Computed values

| Formula | Space group | System | Functional | Remark | Isotropic component of the chromium-53 hyperfine tensor [MHz] | Anisotropic hyperfine constant b of ⁵³Cr (A∥ = a + 2b) [MHz] |
|---|---|---|---|---|---|---|
| rutile GeO2 | P42/mnm | Cr on Ge's site, charge +1, spin 1/2, about D2h symmetry, nucleus: Cr with 6 O at 1.84 to 1.88 Å, part of the defect and with the most spin | HSE06 hybrid DFT | transition-metal guests' couplings missed their lab check; the orbital term is left out, and may be large | 29.7 | 24.9 |